## MgZnAl in F-43m
r2SCAN meta-GGA results
density: 3.368 g/cm³
average distance from each atom to its closest neighbor: 2.653 Å
unit cell dimension a: 6.128 Å
average of the 4 shortest interatomic distances from the Al site: 2.653 Å

## RhPdZnAl in P4mm, pressurized to 3 GPa
HISS results
remark: without LO-TO splitting
highest Γ-point phonon frequency: 351 cm^-1

## Zn3SSe2 in P3m1
Stillinger-Weber (force field) results
mean atomic volume: 21.9 Å³ per atom

## ordered Ga₀.₂Al₀.₈N in I-4
GGA-PBEsol results
mean atomic volume: 10.7 Å³ per atom